Calculated properties

Within MS2, GaAl2N3 [I-4m2, #119] ((001) plane strained biaxially by -1%) is found to have an electron effective mass m* of 0.38 mₑ.
Within DFT (PBEsol), Cs4KH5 [R-3m] (remark: doubtful) is found to have an electron effective mass m* of 0.47 mₑ.
TiPt2S2Se4 [Cm, #8] was studied in optB88-vdW (remark: doubtful: the gap is so narrow that the bands may be inverted), where its electron effective mass m* equals 0.45 mₑ.
Within AK13, ordered In0.5Ga0.375Al0.125As [P-4m2, #115] is found to have an electron effective mass m* of 0.08 mₑ.